DFT results

crystal	space group	system	functional	remark	result	measured
hexagonal GaPbTi₆	P-6m2	uniaxial strain ∥ [11-20]: +1%	r2SCAN meta-GGA	-	V/N 17.4 Å^3/atom	-
trigonal HfN₂Zr	P-3m1	-	MACE-MPA-0 (machine-learned potential)	-	lowest optical-branch frequency at the BZ center (negative for an imaginary mode) 96.44 cm^-1	-
hexagonal mercury sulfide (HgS)	P6₃/mmc	-	GGA-PBE	-	D(E) averaged from about 0.2 eV below to about 0.2 eV above E_F 0.220 states/eV per atom; Fermi-surface average of v_F 4.169 10⁵ m/s	-
trigonal C₃PbSn₂	P3m1	uniaxial strain ∥ [0001]: -2%	HSE06@PBE	-	calculated VBM–CBM gap 0.72 eV	-
PbSrTi2O6	P4mm	on the lattice of BaSrTi2O6	GGA-PBE	-	lowest optical-branch frequency at the BZ center (negative for an imaginary mode) -107.5 cm^-1; average high-frequency dielectric constant 6.490; orientationally averaged refractive index in the long-wavelength limit 2.547; birefringence Δn (n_e − n_o) -0.179	Pb0.5Sr0.5TiO3 (alloy): refractive index 2.27 (film, at 532 nm)
cubic NScZr₃	Pm-3m	external pressure of 1.5 GPa	GGA-PBEsol	-	calculated VBM–CBM gap 0.00 eV	-
rhombohedral TiV	R-3m	-	WC	-	D(E) averaged from about 0.2 eV below to about 0.2 eV above E_F 1.739 states/eV per atom; Fermi-surface average of v_F 3.344 10⁵ m/s	-
orthorhombic Ca₂O₆SnTi	Pmm2	-	optB86b-vdW	-	enthalpy of formation -2.84 eV/atom	-
rhombohedral Al₂AsSb	R3m	-	GGA-PBEsol	-	unit cell dimension a 4.188 Å; lattice constant c 20.57 Å; calculated density 3.995 g/cm^3; average nearest-neighbour interatomic distance 2.518 Å; d_min(As–first shell) 2.466 Å; d_max from As to its first coordination shell 2.528 Å	-
orthorhombic O₆ScSr₂Ta	Pmm2	-	HSE06 hybrid DFT	-	calculated VBM–CBM gap 2.69 eV	-
Ba2TiO4	I4/mmm	on the lattice of Ba2HfO4	GGA-PBEsol	-	calculated direct gap E_g,dir 1.893 eV	-
tetragonal Ge₃Sn	P-4m2	-	GGA-PBEsol	-	calculated density 5.445 g/cm^3; average nearest-neighbour interatomic distance 2.526 Å; unit cell dimension a 4.165 Å; lattice constant c 5.917 Å; ⟨d_NN⟩ (Sn site, 4-fold coordination) 2.617 Å	-
trigonal C₈Si₇Sn	P3m1	uniaxial strain ∥ [11-20]: +1.5%	SevenNet-l3i5 (machine-learned potential)	-	V/N 11.3 Å^3/atom	-
orthorhombic CdFH₃Mg	Amm2	-	HSE06+D3(BJ)	-	calculated direct gap E_g,dir 3.555 eV	-
In2Ga2SeTe3	Fmm2	-1.5% biaxial strain in the (001) plane	PET-OMAD-S+D3(BJ) (machine-learned potential)	-	ΔE vs. the undeformed cell 3.262 meV atom⁻¹; average in-plane stress (tensile positive) -1.390 GPa	-
monoclinic Na₆O₈SnW	P2	-	r2SCAN meta-GGA	doubtful: it includes the strain energy of another functional's geometry	enthalpy of formation -2.04 eV/atom	-
trigonal AuNi₃Sn₂	P-3m1	-	MACE-MPA-0 (machine-learned potential)	-	Hill shear modulus 31.38 GPa; Young's modulus (Voigt–Reuss–Hill average) 87.45 GPa; stiffness matrix element C11 202.6 GPa; stiffness matrix element C12 129.8 GPa; stiffness matrix element C13 93.06 GPa; stiffness matrix element C33 198.1 GPa	-
orthorhombic Cu₅Pt	Pmmm	-	GGA-PBE	-	V/N 12.7 Å^3/atom	-
orthorhombic GeO₄Si	Cmmm	-	GW (G₀W₀@PBE)	-	calculated VBM–CBM gap 5.05 eV	-
MoSe2	-	sheet, -2.4% uniaxial strain in its plane, at right angles to a shortest lattice vector	PET-OMat-S (machine-learned potential)	-	lowest optical-branch frequency at the BZ center (negative for an imaginary mode) 162.3 cm^-1	-
trigonal Re₄S₅SeTe₂	P3m1	-	GGA-PBE	-	D(E) averaged from about 0.4 eV below to about 0.4 eV above E_F 0.747 states/eV per atom	-
tetragonal PbTiO3	P4mm	+1.6% uniaxial strain along [110], other dimensions held	PET-OMat-S (machine-learned potential)	doubtful: it relaxed to a cell whose proportions differ from the given one's by over 8%	ΔE vs. the undeformed cell 2.347 meV atom⁻¹; uniaxial stress σ (positive in tension) 3.291 GPa	-
monoclinic HfMoO₅	C2	-	GGA-PBE	-	calculated direct gap E_g,dir 1.925 eV	-
Co3Au	Pm-3m	-	DFT-LDA	-	magnetic moment per atom 1.22 μB/atom	-